Computed values

compound, symmetry, system, theory, result
LiRb2TeH, No. 123, -, hybrid DFT (HSE06), calculated band gap Eg 1.4 eV
La4NAsSb2, P2/m, -, DFT (r2SCAN), calculated density 6.273 g/cc; average distance from each atom to its closest neighbor 2.914 Å; a-axis length 7.434 Å; cell length b 4.382 Å; unit-cell parameter c 7.627 Å; conventional unit cell angle β 108.9 deg
Ti-Cu-Zn compound Ti4CuZn, No. 123, -, DFT (r2SCAN), calculated density 5.671 g/cc; average distance from each atom to its closest neighbor 2.722 Å; a-axis length 2.954 Å; unit-cell parameter c 10.75 Å; mean bond length between the Cu site and its 8 nearest neighbours 2.694 Å
magnesium zinc selenide MgZn3Se4, No. 215, keeping the MgZn3S4 lattice, DFT (r2SCAN), average distance from each atom to its closest neighbor 2.355 Å; mean bond length between the Se site and its 4 nearest neighbours 2.364 Å
zinc aluminum zirconium nitride ZnAl2ZrN4, No. 6, -, DFT (r2SCAN), minimum optical phonon frequency ω_min at the Γ point (imaginary modes negative) 134.3 cm-1; ε∞ (isotropic average) 5.658; isotropically averaged refractive index n(λ → ∞) 2.379
Al2Ga2AsSb3, No. 156, -, DFT (r2SCAN), a-axis length 4.261 Å; unit-cell parameter c 14.07 Å; calculated density 4.754 g/cc; average distance from each atom to its closest neighbor 2.587 Å
calcium tin lead sulfide CaSn3PbS5, No. 44, -, hybrid DFT (HSE06), mean atomic volume 25 Å^3/atom
SnCs2GeF2Br4, No. 6, -, DFT-PBEsol, electron effective mass m* 0.55 mₑ